Simulation summary

| Compound | Space group | Theory | Result |
|---|---|---|---|
| trigonal Na2CeN2 | P-3m1 | r²SCAN+rVV10 | electron density-of-states effective mass 14 m_e; effective density of states in the conduction band at 300 K 1.4e+21 cm⁻³; CB1–CB2 separation 0.23 eV; hole eff. mass 1.7 m_e; hole density-of-states effective mass 2.7 m_e; effective density of states in the valence band at 300 K 1.1e+20 cm⁻³ |
| Ba2SrBiO6 | P21/c | HSE06 hybrid DFT | calculated minimum direct band gap 0.26 eV |
| C7H4N2O2Se | P21 | r²SCAN+rVV10 | nearest-neighbour bond length d(C–H) 1.08 angstrom; nearest-neighbour bond length d(C–N) 1.16 angstrom; nearest-neighbour bond length d(O–N) 1.23 angstrom; NN C–C separation 1.38 angstrom; nearest-neighbour bond length d(C–Se) 1.83 angstrom |
| tetragonal Ca2ScAlO | P4/mmm | r2SCAN meta-GGA | electric field gradient (EFG) Vzz at oxygen nuclei 2.31 ×10²¹ V/m²; asymmetry parameter η of the O EFG tensor 0.00; O quadrupolar coupling constant CQ (absolute value) 1.43 MHz; highest NQR transition frequency for O 0.429 MHz |
| hexagonal Ti6BBi2 | P-62m | r2SCAN meta-GGA | real part of the dielectric function at 633 nm -1.2; dielectric loss factor ε″ at 633 nm wavelength 18 |
| orthorhombic PdBiSb | Pmn21 | r²SCAN+rVV10 | 5s orbital population per Sb atom (occupied states) 1.7; EF-referenced center of mass of the occupied Sb 5s partial DOS -9.31 eV; 5p orbital population per Sb atom (occupied states) 3.3; EF-referenced center of mass of the occupied Sb 5p partial DOS -3.09 eV |
| LaPdSn2 | Cmcm | r2SCAN meta-GGA | ε2^inter(0.5 eV) 40; ε2^inter(0.75 eV) 26; ε2^inter(1 eV) 22; ε2^inter(1.25 eV) 20; ε2^inter(1.5 eV) 20; ε2^inter(2 eV) 16 |
| orthorhombic InGa6Sn | Amm2 | r2SCAN meta-GGA | 5s orbital population per In atom (occupied states) 1.1; EF-referenced center of mass of the occupied In 5s partial DOS -4.94 eV; 5p orbital population per In atom (occupied states) 1.7; EF-referenced center of mass of the occupied In 5p partial DOS -4.25 eV; 4s orbital population per Ga atom (occupied states) 1.2; EF-referenced center of mass of the occupied Ga 4s partial DOS -5.55 eV |
| orthorhombic Y3P2Se | Immm | r2SCAN meta-GGA | electric field gradient (EFG) Vzz at phosphorus nuclei 0.60 ×10²¹ V/m²; asymmetry parameter η of the P EFG tensor 0.50; electric field gradient (EFG) Vzz at selenium nuclei -2.44 ×10²¹ V/m²; asymmetry parameter η of the Se EFG tensor 0.05 |
| tetragonal La2IrPt3Al4 | P-4m2 | r2SCAN meta-GGA | spectral width of the hyperbolic regime 0.00 eV; avg. Im ε_inter for λ from 800 to 2500 nm 38 |
| ScIr2Ga3 | Cmcm | r2SCAN meta-GGA | ε2^inter(0.5 eV) 30; ε2^inter(0.75 eV) 33; ε2^inter(1 eV) 39; ε2^inter(1.25 eV) 29; ε2^inter(1.5 eV) 20; ε2^inter(2 eV) 20 |
| cubic Cs2AgAsI6 | Fm-3m | r²SCAN shifted to the HSE06 gap + spin-orbit coupling | refractive index extrapolated to infinite wavelength 2.84; ε∞ 8.07; real part of the complex refractive index at 589 nm 3.81; photon energy hν at the 1 per micron onset of direct absorption 1.54 eV; calculated onset energy in excess of the band gap Eg 0.84 eV; photon energy hν at the 10 per micron onset of direct absorption 1.81 eV |
| inverse trirutile Cr2TeO6 | - | r²SCAN+U | slope of Eg versus pressure 15.9 meV/GPa; calculated dE_g/d ln V -3.51 eV; calculated hydrostatic deformation potential of the lowest direct gap (dE/d ln V) -3.51 eV; volume dependence of the magnetic moment, ∂ln m/∂ln V 0.21; modulus of hydrostatic compression 220 GPa |
| orthorhombic YVO3 | Imma | r²SCAN+U | average Bader charge of Y 2.23 e; average Bader charge of V 1.93 e; average Bader charge of O -1.39 e |
| triclinic Cu6MgOF11 | P1 | r²SCAN+U | average Bader charge of Cu 1.29 e; average Bader charge of Mg 1.79 e; average Bader charge of O -1.13 e; average Bader charge of F -0.77 e |
| orthorhombic Pd3AuO6 | Cmmm | r2SCAN meta-GGA | bare intraband plasma frequency ħω_p 2.19 eV; minimum unscreened ħω_p over polarizations 1.96 eV; lowest plasmon energy 8.62 eV; solar-weighted absorptance of an optically thick sample 55 %; T_vis of a 10 nm film 32 %; spectral width of the hyperbolic regime 0.04 eV |
| monoclinic AsSe2 | P21 | r²SCAN+rVV10 shifted to the HSE06 gap | calculated onset energy in excess of the band gap Eg 0.10 eV; photon energy hν at the 10 per micron onset of direct absorption 2.20 eV; direct absorption coefficient at 589 nm 6.9 per μm; photovoltaic efficiency limit of a 0.5 μm film from direct optical transitions 28.4 % |
| BaNiCo2F8 | P-1 | HSE06 hybrid DFT | calculated band gap 4.84 eV |
| Ag2HgGeTe2Se2 | C2 | r²SCAN+rVV10 | Se 4p-band center vs. VBM (occupied states) -3.06 eV |
| orthorhombic K2Na3TlO4 | Pnnm | r2SCAN meta-GGA | c-axis electron effective mass 0.41 m_e; effective mass of electrons along the crystallographic b axis 0.45 m_e; electron effective mass along the a axis 0.46 m_e |
| monoclinic Nb6RuIr5 | C2/m | r2SCAN meta-GGA | product of resistivity and electron mean free path along the least favourable axis 7.17 ×10⁻¹⁶ Ω m² |
| orthorhombic NH4NiPO4·6H2O | Pmn21 | r²SCAN+U+rVV10 | 2p orbital population per N atom (occupied states) 4.2; N 2p-band center vs. VBM (occupied states) -7.14 eV; 1s orbital population per H atom (occupied states) 0.4; H 1s-band center vs. VBM (occupied states) -7.09 eV; 3d orbital population per Ni atom (occupied states) 8.2; Ni 3d-band center vs. VBM (occupied states) -1.93 eV |
| tetragonal VFe2Co | P4/mmm | r2SCAN meta-GGA | average atomic basin volume of vanadium from Bader analysis 10.3 Å3; average atomic basin volume of iron from Bader analysis 12.5 Å3; average atomic basin volume of cobalt from Bader analysis 12.6 Å3 |
| orthorhombic Ba13Sr3 | Amm2 | r2SCAN meta-GGA | 5p orbital population per Ba atom (occupied states) 6.0; EF-referenced center of mass of the occupied Ba 5p partial DOS -14.71 eV |